Crystal	Space group	Case	Method	Remark	Step dipole moment per period (positive if it lowers the work function) [D]
Mo (molybdenum)	Im-3m	[-111]-oriented step edge on the (211) face, no reconstruction, monolayer-high, from the (312) vicinal surface with 6.6 Å wide terraces	LDA on rescaled PBEsol geometries	such dipoles came out smaller than the few measured ones	-0.056
Ru (ruthenium metal)	P63/mmc	[0001]-oriented step edge on the (10-10) face, single-height step modelled by the stepped (2-1-10) surface without reconstruction, terraces 4.0 Å across ending in two closely spaced planes, edge termination ranked second in stability by PBEsol, whose most undercoordinated atom is 5-coordinate Ru	LDA on rescaled PBEsol geometries	such dipoles came out smaller than the few measured ones	0.333